Calculated properties

the gas-phase reaction Ir(MeCp)(cod) → Ir(cyclo[CH2CH2CHCHCH2CHCHCH])(MeCp) + H (cod: 1,5-cyclooctadiene) was studied in RPBE//PBE0-D3(BJ) (remark: not checked against measurements), where its Δ_rH(298 K) equals 347.8 kJ/mol. the vapor-phase oxidative addition reaction between Ir(acac)(CO)2 and CH4 yielding IrH(acac)(CH3)(CO)2 (acac: acetylacetonate) was studied in r2SCAN-D4//ωB97X-D3(BJ) (remark: the same calculation in ωB97M-V missed its lab check on transition metals' reaction enthalpies; a species has a lower, rearranged form), where its Δ_rH(298 K) equals 54.1 kJ/mol. Within PBE0-D3(BJ)//ωB97X-D3(BJ), the gas-phase reaction CH3CH2OH + Si(OCH3)(OSiH3)3 → Si(OH)(OSiH3)3 + CH3CH2OCH3 (second reactant: a molecular model of a methoxy group; surface modeled: silica) (remark: not checked against measurements) is found to have a Δ_rH(298 K) of -16.3 kJ/mol. the gas-phase abstraction pathway from RuF5 + H to RuF4 + HF was studied in r2SCAN-D4//ωB97X-D3(BJ) (remark: the same calculation in ωB97M-V missed its lab check on transition metals' reaction enthalpies), where its Δ_rH(298 K) equals -263.7 kJ/mol. Within r2SCAN-D4//ωB97X-D3(BJ), the exchange reaction MoO2F2(g) + Al(C2H5)3(g) → MoO2(C2H5)F(g) + Al(C2H5)2F(g) (remark: not checked against measurements) is found to have a Δ_rH(298 K) of -82.4 kJ/mol. Within PW6B95-D3(BJ)//ωB97X-D3(BJ), gas-phase silyl group transfer between TiF4 and Si2Cl6 producing Ti(SiCl3)F3 and SiCl3F (remark: not checked against measurements) is found to have a Δ_rH(298 K) of 48.3 kJ/mol. the gas-phase reaction Ge(NMe2)4 + HF → GeF(NMe2)3 + HNMe2 was studied in PBE0-D3(BJ) (remark: not checked against measurements), where its ΔH_rxn at 298 K equals -58.0 kJ/mol and its entropy change of the reaction at 298 K and 1 bar equals 51 J/(mol K). Within ωB97M-V//ωB97X-D3(BJ), the gas-phase reaction Al(CH3)3 + Si(O)(OSiH3)2 → Al(OSi(CH3)(OSiH3)2)(CH3)2 (second reactant: a molecular model of a silanone, which is an Si=O; surface modeled: silica) (remark: not checked against measurements; the new group bends back onto the metal, which a surface may not allow) is found to have a Δ_rH(298 K) of -370.2 kJ/mol, a reaction free energy ΔG at 100 °C and 1 bar of -298.7 kJ/mol, a reaction free energy ΔG at 200 °C and 1 bar of -280.1 kJ/mol, a reaction free energy ΔG at 300 °C and 1 bar of -261.8 kJ/mol and a reaction free energy ΔG at 400 °C and 1 bar of -243.8 kJ/mol.